Within r2SCAN meta-GGA, Na3VO4 [Pmn21] (no spin) is found to have a theoretical density of 2.60 g/cm³ and an E_coh per atom of 4.75 eV per atom. As measured, Na3VO4 (cubic) has a density of 2.722 g/cm³.
K5IO6 [Cm] was studied in DFT (PBE), where its formation energy from the elements equals -1.21 eV per atom.